amorphous In-Ga-Zn oxide (In:Ga:Zn = 3:1:2), O atom (bonded to 1 In, 1 Ga and 1 Zn; 3.29 Å from the defect) at an O vacancy (charge 0; the missing O was bonded to 3 In; nearest metals In at 1.3 Å, In at 1.9 Å, In at 2.6 Å, In at 3.6 Å and Zn at 3.8 Å) / HSE06 on r2SCAN geometries (remark: such values missed their lab check; a learned potential made the glass; the sign means little, as η is near 1) / ¹⁷O quadrupolar coupling constant C_Q: -3.42 MHz
amorphous phase of In-Ga-Zn-O with 10:1:1 cation stoichiometry, O atom (bonded to 4 In; to 3 In without the defect; 3.56 Å from the defect) at an O vacancy (charge 0; the missing O was bonded to 2 In and 1 Zn; nearest metals In at 1.7 Å, In at 1.9 Å, Zn at 2.1 Å, In at 3.4 Å and In at 3.5 Å) / LAK on r2SCAN geometries (remark: such values missed their lab check; a learned potential made the glass; it may ionize in a larger cell) / ¹⁷O quadrupolar coupling constant C_Q: 4.53 MHz
InGaZnO₄ in a low-density amorphous state at 5.24 g/cm³, O atom (bonded to 2 Ga and 1 Zn at 1.87 to 1.96 Å), sample 2, generated by quenching, no defect introduced / LAK on r2SCAN geometries (remark: such values missed their lab check; a learned potential made the glass) / ¹⁷O quadrupolar coupling constant C_Q: 4.31 MHz
amorphous Ga₂O₃, O atom (bonded to 3 Ga; 3.72 Å from the defect) at interstitial H (charge -1; as a hydroxyl; nearest metals Ga at 2.4 Å, Ga at 2.4 Å, Ga at 2.8 Å, Ga at 3.2 Å and Ga at 3.4 Å) / HSE06 on r2SCAN geometries (remark: such values missed their lab check; a learned potential made the glass; metals trap two of the electrons, and in HSE06 such forms are almost never as stable as charge +1; includes a lasting rearrangement of the glass; the sign means little, as η is near 1) / ¹⁷O quadrupolar coupling constant C_Q: 2.96 MHz
amorphous phase of In-Ga-Zn-O with 2:1:2 cation stoichiometry, O atom (bonded to 1 In, 1 Ga and 1 Zn; 3.19 Å from the defect) at an O vacancy (charge +2; the missing O was bonded to 1 In, 1 Ga and 1 Zn; nearest metals Zn at 2.3 Å, Ga at 2.7 Å, In at 3.0 Å, In at 3.1 Å and Ga at 3.4 Å) / HSE06 on r2SCAN geometries (remark: such values missed their lab check; a learned potential made the glass; the sign means little, as η is near 1) / ¹⁷O quadrupolar coupling constant C_Q: 5.45 MHz
amorphous phase of In-Ga-Zn-O with 2:3:1 cation stoichiometry, O atom (bonded to 1 In and 3 Ga at 1.94 to 2.20 Å), sample 2, generated by quenching, no defect introduced / LAK on r2SCAN geometries (remark: such values missed their lab check; a learned potential made the glass) / ¹⁷O quadrupolar coupling constant C_Q: 2.09 MHz
amorphous In-Ga-Zn oxide (In:Ga:Zn = 1:3:2), O atom (bonded to 1 In, 1 Ga and 1 Zn; 3.86 Å from the defect) at interstitial H (charge +1; as a hydroxyl; nearest metals Zn at 2.4 Å, In at 2.4 Å, Zn at 2.5 Å, Zn at 2.7 Å and Zn at 2.7 Å) / HSE06 on r2SCAN geometries (remark: such values missed their lab check; a learned potential made the glass) / ¹⁷O quadrupolar coupling constant C_Q: 5.62 MHz
amorphous phase of In-Ga-Zn-O with 3:1:1 cation stoichiometry, O atom (bonded to 4 In at 2.06 to 2.20 Å), sample 4, generated by quenching, no defect introduced / HSE06 on r2SCAN geometries (remark: such values missed their lab check; a learned potential made the glass) / ¹⁷O quadrupolar coupling constant C_Q: 1.37 MHz